DFT results

[one-shot HSE06 on r2SCAN+rVV10 orbitals and geometries] polar o-phase (Pca21) HfO2 (101) film with 8 layers of metal ions and vacuum on both sides, polar axis c, with 1 NH3 taken up on each face per 36 Å² cell (remark: not checked against measurements; includes the effect of the field from its faces' net charge; the bare film is only metastable; it may have no barrier to the lower form; only metastable): average adsorption energy E_ads per NH3 molecule, referenced to the clean slab (negative if favourable) = -1.677 eV